Calculated properties

At the HSE06 level, the lithium–arsenic complex (Li_Ga–As_N) in wurtzite GaN (charge +1, spin 1/2, about C1 symmetry, nucleus: Li with 3 N at 1.89 to 2.06 Å, 1 As at 2.32 Å and 3 Ga at 2.41 to 2.58 Å, part of the defect, 2.32 Å from the atom with the most spin) (remark: a lower, rearranged state exists) shows a contact hyperfine coupling to the lithium-7 nucleus of 4.95 MHz, an anisotropic ⁷Li hyperfine constant b (A∥ = a + 2b) of -0.84 MHz, a spin density integrated over the atom's Voronoi cell of 0.006 electrons and a p-orbital spin population in the atom's PAW sphere of -0.001 electrons.